DFT results

- Sc4In3YN8 [Pm], +0.8% biaxial strain in the (001) plane: r2SCAN V/N 12.5 Å3/atom
- titanium aluminum arsenide (Ti2AlAs3) [#187]: PBE (remark: doubtful: it includes the strain energy of another functional's geometry) formation energy -0.56 eV/atom
- tantalum niobium nitride (TaNb2N3) [#71]: r2SCAN distance from Ta to its farthest first-shell neighbor 2.200 Å
- epsilon-manganese: MEAM (force field) ΔE relative to P4132 -2.51 meV/atom
- BiSSbTe2 [#160]: PET-MAD-S 1.6+D3(BJ) (machine-learned potential) bulk modulus B0 29 GPa
- Ge2Sc2Se5 [#164]: GLLB-SC hole eff. mass (directional harmonic avg.) 0.449 m₀
- Ru3Ga4 intermetallic [#12], -0.5% biaxial strain in the (100) plane: PBEsol density of states within about 0.2 eV of the Fermi energy 0.747 states/eV per atom, strain energy per atom 0.291 meV/atom, mean in-plane stress σ∥ (positive = tensile) -0.658 GPa
- InBN2 [Pmm2]: rev-vdW-DF2 V/N 12.5 Å3/atom
- hafnium titanium vanadium nitride (HfTiVN3) [#156]: r2SCAN density of states within about 0.2 eV of the Fermi energy 0.480 states/eV per atom
- tin zinc oxide (SnZnO2) [#8]: PBE+D3(BJ) formation energy -1.32 eV/atom
- half-Heusler yttrium platinum bismuthide, +1% uniaxial strain along [111]: PBE V/N 25.7 Å3/atom
- Cu5Zn intermetallic [#164], -2.4% biaxial strain in the (11-20) plane: PBEsol V/N 11.4 Å3/atom